Simulation summary

| compound | space group | case | functional | result | lab value |
|---|---|---|---|---|---|
| AlAs3Ga2 | No. 156 | - | HSE | calculated minimum direct energy gap 1.475 eV | - |
| Al4O7Sr | No. 15 | +2% equibiaxial strain in (001), other strain components zero | r²SCAN | lowest Γ-point phonon frequency excluding acoustic modes (imaginary reported as negative) 97.29 cm^-1; ε∞ (isotropic average) 2.642; long-wavelength index of refraction (isotropic average) 1.625 | unstrained Al4O7Sr (C2/c): refractive index = 1.64 (at 589 nm, greatest principal value) |